Simulation summary

amorphous HfO₂ surface with an F coverage of 6.7 nm⁻², reaction HfI4* → Hf vacancy + HfI4(g) at a top Hf atom (originally bonded to 5 F and 1 O), 1.19 nm² cell | r²SCAN+rVV10 (remark: not checked against measurements; a state may be metastable; one patch of a glass that a learned potential made; the surface is metastable, as it has a lower form) | ΔE_des of the etch product 4.05 eV
free-standing Hf₀.₅Zr₀.₅O₂ slab (parent phase: polar orthorhombic Pca21, orientation: (111), cation layers: 2), polar axis c, Hf and Zr in alternate planes, with 4 × (O replaced by 2 F) on each face per 45 Å² cell | r²SCAN+rVV10 (remark: not checked against measurements; it may have no barrier to the lower form; only metastable) | layer-averaged cation Bader charge (cation layer 1, numbered from the positive face of the polarisation) 2.73 e | layer-averaged cation Bader charge (cation layer 2, numbered from the positive face of the polarisation) 2.75 e
amorphous oxide with a metal composition of In:Ga:Zn = 2:1:1, Ga atom (bonded to 4 O; 3.41 Å from the defect) at an O vacancy (charge 0; the missing O was bonded to 2 In and 2 Zn; nearest metals Zn at 1.6 Å, Zn at 1.9 Å, In at 2.1 Å, In at 2.5 Å and Ga at 3.4 Å) | HSE06 on r²SCAN geometries (remark: such values missed their lab check; a learned potential made the glass) | ⁷¹Ga QCC (C_Q) -16.5 MHz
Zr in place of one Rh atom in the top plane of the Rh(111) surface | rev-vdW-DF2 | vertical position of Zr above the clean surface's outermost atoms 0.24 Å | Zr offset from the lattice site 0.24 Å | distance between Zr and the closest Rh atom 2.72 Å | net Bader charge of Zr 1.53 e | maximum host-atom displacement Δr_max 0.03 Å
adsorbate-free Co(0001), reaction SiMe3* → SiMe2* + Me* (further dissociation; following SiMe3(NMe2) → SiMe3* + NMe2*; the grafted Si is bonded to three Co of the surface), 0.84 nm² cell | rev-vdW-DF2//r²SCAN+rVV10 (remark: not checked against measurements) | ΔE_rxn 0.17 eV | ΔE_rxn, product at the best site found -0.09 eV
reaction Ni(CH2CCH2)(Cp)* → Ni(Cp)* + CH2CCH2* on Ni-terminated δ-Ni2Si(100) (axes b < a < c) | harmonic transition-state theory on r²SCAN+rVV10//rev-vdW-DF2 (remark: the same calculation in rev-vdW-DF2 missed its lab check on barriers) | log10 of the forward rate constant in s⁻¹ at 200 °C 9.7 | log10 of the forward rate constant in s⁻¹ at 300 °C 10.3 | log10 of the forward rate constant in s⁻¹ at 400 °C 10.7 | log10 of the site-normalized backward rate constant in s⁻¹ at unit coverages, 300 °C 9.4
C54 TiSi₂ (011) twin boundary with Ag substituting for Ti, 3.53 solute atoms per nm², with a the shortest axis and c the longest | LAK + Landauer transport (remark: the same calculation in r2SCAN missed its lab check on pure metals' clean boundaries; may not be converged) | increase in resistance-area product over the clean boundary 2.9 fΩ m² | specific resistance (resistance × area) 3.71 fΩ m² | average reflection probability R 69.5 % | area-normalised Landauer conductance, G/A 0.1875 ×10¹⁵ S/m²
molybdenum (Mo) | optB88-vdW | change in equilibrium volume relative to rev-vdW-DF2 1.2 %
underdense amorphous InGaZnO₄ of density 5.53 g/cm³, O atom (bonded to 1 Ga and 3 Zn; to 1 Ga and 2 Zn without the defect; 3.71 Å from the defect) at an O vacancy holding one H (charge -1; as H on metal; the missing O was bonded to 1 Ga and 2 Zn; nearest metals Ga at 1.6 Å, Zn at 2.4 Å, Zn at 2.8 Å, Zn at 3.3 Å and Ga at 3.3 Å) | DFT (r2SCAN) (remark: such values missed their lab check; a learned potential made the glass; metals trap two of the electrons, and in HSE06 such forms are almost never as stable as charge +1) | ¹⁷O quadrupole coupling constant (C_Q) 3.77 MHz | EFG asymmetry parameter η 0.60
silicon (Si), Naᵢ–B(Si), charge 0, atom: Na with 1 B at 2.36 Å and 9 Si at 2.48 to 2.77 Å, part of the defect | PBEsol ΔSCF on r²SCAN geometries (remark: such values missed their lab check, which had only other elements; one k-point can split like atoms by about 0.3 eV) | ΔE_B(Na 1s) relative to Na_i (q = +1) -0.57 eV
the gas-phase dissociation N2O → N2 + O, parent molecule: nitrous oxide | PBE0-D3(BJ)//ωB97X-D3(BJ) (remark: not checked against measurements) | BDE(0 K) 2.02 eV
elementary step Al(C₂H₅)₃F* + TiF₃* → Al(C₂H₅)₂F* + Ti(C₂H₅)F₃* on the Al-terminated (110) surface of γ-TiAl | harmonic transition-state theory on r²SCAN+rVV10//rev-vdW-DF2 (remark: the same calculation in rev-vdW-DF2 missed its lab check on barriers; the slab's lower magnetic state isn't used) | log10 of the site-normalized backward rate constant in s⁻¹ at unit coverages, 300 °C -1.4
perovskite-type SrTiO₃/BaTiO₃ superlattice with (001) interfaces, 1 and 3 cation planes in turn, stress-free, space group Cm, pseudocubic axes a ≤ b, single domain at 0 K and fixed strain | DFT (PBEsol) (remark: the same calculation in r2SCAN+rVV10 missed its lab check; functionals disagree over twofold along one direction; the cell is polar, so this may be a frozen ferroelectric's response; omits the quantum motion that keeps real SrTiO3 non-polar) | average static permittivity ⟨ε_s⟩ 75.9 | static ε_r normal to the layers 69.2 | static relative permittivity along the a axis 79.3 | static relative permittivity along the b axis 79.3 | c-axis static dielectric constant 69.1
polar orthorhombic (Pca21) HfO2 with Mg on 3.12% of the cation sites and compensating vacancies on 1.56% of the O sites, (001) film at -2% biaxial strain, one quasi-random Hf31MgO63 cell, uniform polarization reversal with oxygen crossing the cation planes, through Pbcm | DFT (PBEsol) (remark: not checked against measurements) | polarisation switching barrier 139.2 meV per formula unit | energy offset of the reversed-polarization state from the starting state, without dopant migration -0.1 meV per formula unit | spontaneous polarization P_s (half the switched charge along c) 65.7 μC cm⁻²
amorphous oxide with a metal composition of In:Ga:Zn = 1:1:2, Zn atom (neighbours O at 1.89, 1.90 and 2.06 Å; H at 1.71 Å; nearest metal Zn at 3.08 Å; 1.71 Å from the defect) at an O vacancy holding one H (charge +1; as H on metal; the missing O was bonded to 2 In and 2 Zn; nearest metals Zn at 1.8 Å, In at 2.1 Å, In at 2.3 Å, Zn at 2.5 Å and In at 3.1 Å) | HSE06 ΔSCF on r²SCAN geometries (remark: not checked against measurements; a learned potential made the glass; without the cell's charged background, about 0.2 eV higher per unit of positive charge) | XPS chemical shift ΔE_b of the Zn 2p level relative to its mean in the defect-free film 0.30 eV
interstitial Co in amorphous SiO₂, mean over cells' lowest sites | HSE06 on r²SCAN geometries (remark: not checked against measurements; a learned potential made the glass; charge or spin leaves the guest in some cells; an electronic state is unsure; inside a band) | (2+/3+) level relative to the valence band maximum -0.85 eV
molybdenum disilicide (MoSi₂) in I4/mmm, No. 139, vacancy-mediated Au diffusion, on Si's site, paired with a vacancy of Si, rich limits set by the pure elements or spontaneous vacancies, ignoring other compounds | RPBE on r²SCAN geometries (remark: the same calculation in r2SCAN missed its lab check; may not be converged with the cell's size; diffusion in real samples may be far faster) | activation energy of diffusion with equilibrium vacancies, Mo-rich 2.28 eV | activation energy of diffusion with equilibrium vacancies, Si-rich 2.97 eV
ruthenium (Ru) in P6₃/mmc, No. 194, (3-1-20)-oriented surface, unreconstructed, terrace ending in a close pair of planes, vicinal to (10-10), lowest-energy edge termination in PBEsol, whose least coordinated atom is Ru with 7 neighbours | DFT (PBEsol) (remark: not checked against measurements) | WF 4.6 eV; vs measured: Ru (hexagonal close packed, P63/mmc): work function 4.71 eV
defect complex of Sn_Ga and H near the interface of amorphous HfO₂ on amorphous InGa₃Zn₂O₈, 6.3 Å into the amorphous InGa3Zn2O8 from interface 1 | hybrid DFT (HSE06) (remark: one site in one model; not checked against measurements) | energy gain on capture of a free H atom (positive if bound), Fermi level at the a-InGa₃Zn₂O₈ valence band maximum 5.51 eV | H binding energy with E_F at midgap of a-InGa₃Zn₂O₈ (free-atom reference, positive = bound) 4.08 eV | energy released on binding a free H atom, with the Fermi level at the conduction-band minimum of amorphous InGa₃Zn₂O₈ 2.65 eV
Ca and Si co-doped wurtzite AlN (16.7% and 16.7% of cation sites, respectively), (0001) film at 0% biaxial strain, one quasi-random Al32Ca8Si8N48 cell | r²SCAN+rVV10 | mean net Bader charge of Al 2.49 e | mean net Bader charge of Ca 1.43 e | mean net Bader charge of Si 3.12 e | mean net Bader charge of N -2.42 e
clean W(110) vs. a-Si₃N₄ bearing 4.3 NH₂/nm² and 4.3 NH/nm², initial uptake of bis(cyclopentadienyl)dimethylhafnium after the inhibitor 3-hexyne (100 Pa; a layer with a one-molecule gap in each cell wherever it stays), precursor at 10 Pa | transition-state theory on optB88-vdW//r²SCAN+rVV10 (no better than guessing on published processes) (remark: r2SCAN+rVV10 missed its lab check on sticking probabilities; first steps on ideal surfaces, not a film's selectivity; one patch of a glass that a learned potential made; the limits are for a further step that takes 1 s or no time; the slab has a lower form; this approach missed its lab check on selectivity; uptake on W(110) is rough) | lower limit of log10 of the uptake-rate ratio W(110)/Si₃N₄ at 350 °C -19.4 | upper limit of log10(R_W(110)/R_Si₃N₄) for uptake at 350 °C -18.3
OH-terminated a-WO₃ (4.1 OH/nm²) as a model for tungsten native oxide, reaction MoO2Cl2 → MoO2Cl* + Cl*, 1.46 nm² cell | HSE06-D3(BJ)//r²SCAN+rVV10 (remark: not checked against measurements; one patch of a glass that a learned potential made) | ΔE_rxn (separated reactants → adsorbed products) -0.56 eV
third transition state for Ga–As bond cleavage in Ga(OH)₂(H₂O)-AsH₂ (GaAs cluster model) by HBr in water, 3 further explicit waters, etchant at 1 mol/L, its parts already together, a path on which the metal first binds the new group; at this point: Ga-As breaks | B3LYP-D4/C-PCM | gallium–arsenic separation along the bond to the leaving group 3.002 Å | magnitude of the imaginary vibrational frequency 44 cm^-1
amorphous AlOF, top Al atom (originally bonded to 4 F and 2 O) carrying 1 CO, in a rebuilt form of the surface, 1.39 nm² cell | r²SCAN+rVV10 (remark: a state may be metastable; one site of one small amorphous model) | QTAIM charge of the Al atom 2.62 e | total ligand charge by Bader partitioning 0.01 e | outward shift of the Al atom -0.12 Å | d_min(Al–surface) 1.79 Å | remaining back-bond count of the Al atom to the surface 5
D023 zirconium trialuminide in I4/mmm, No. 139, D023 structure | RPBE | lattice constant a 4.0425 Å | lattice constant c 17.4326 Å; vs measured: a = 4.007, c = 17.286 Å (D0_23)
Nb₂CP MAX phase, r2SCAN structure | hybrid DFT (HSE06) | Sharvin conductance per unit area through the (0001) plane 0.626 ×10¹⁵ S/m² | Sharvin conductance per unit area through the (10-10) plane 0.577 ×10¹⁵ S/m² | Sharvin conductance per unit area through the (11-20) plane 0.571 ×10¹⁵ S/m² | Sharvin conductance per unit area through the (10-11) plane 0.583 ×10¹⁵ S/m²
wurtzite AlN in P63mc, interstitial Zn, charge +2, no free-carrier scattering, averaged over directions | PBEsol (partly with r²SCAN force constants) + T-matrix and Boltzmann transport (remark: the same calculation in r2SCAN missed its lab check on dopants that give free carriers; the defect's scattering is probably a little low) | n_defect for a 10% reduction in κ_L at 300 K 2.8e+18 per cm³ | n_defect for a 50% reduction in κ_L at 300 K 4.3e+19 per cm³
α-PbO₂-type TiO₂ with 3 Hf substituted for Ti per 8 formula units, one quasi-random cell, stress-free, space group P1 | HSE06 on r²SCAN+rVV10 geometries (remark: not checked against measurements; the α-PbO2-type cell's phonons weren't tested) | calculated band gap 4.5 eV
Al vacancy on Al/Cu-terminated θ-CuAl2(101), top atoms shifted to the lowest form found in the cut's own cell | DFT (PBEsol) (remark: not checked against measurements; its lowest form is Al vacancy plus Al on Cu's site plus Cu on Al's site; this form of the face wouldn't be stable in equilibrium) | effective formation energy (stoichiometric bulk reference, 300 °C) 0.03 eV
W(CO)₆ on OH-terminated hexagonal La₂O₃(0001) with 10.0 OH per square nanometre, coverage 0.83 per nm², intact | r²SCAN+rVV10 (remark: one of several forms of this termination; the surface is metastable, as it has a lower form; a bond of the surface opens) | distortion energy of the surface on adsorption 2.67 eV | adsorbate deformation energy 2.29 eV | ΔE_int of the deformed adsorbate and slab -6.45 eV | nonlocal dispersion component of E_ads -0.56 eV
amorphous oxide with a metal composition of In:Ga:Zn = 1:3:2, Ga atom (neighbours O at 1.82, 1.85, 1.86 and 1.92 Å; nearest metal In at 3.01 Å; 4.53 Å from the defect) at an O vacancy (charge +1; the missing O was bonded to 2 In, 1 Ga and 1 Zn; nearest metals In at 2.0 Å, In at 2.0 Å, Ga at 2.2 Å, Zn at 2.5 Å and Zn at 3.6 Å) | LAK on r²SCAN geometries (remark: a learned potential made the glass; this form is never the stable one in HSE06) | spin-up minus spin-down s-electron count in the atomic PAW sphere 0.008 electrons | p-projected spin density integrated over the atomic PAW sphere 0.008 electrons | d-orbital spin population in the atom's PAW sphere 0.001 electrons
Mo(CO)₆ adsorbate on the (101) surface of α-cristobalite SiO₂ with a single silanol coverage of 4.9 per nm², coverage 0.61 per nm², intact | ωB97M-V//r²SCAN+rVV10 (remark: the same calculation in r2SCAN+rVV10 missed its lab check) | adsorbate binding energy E_b (more negative = stronger binding) -0.58 eV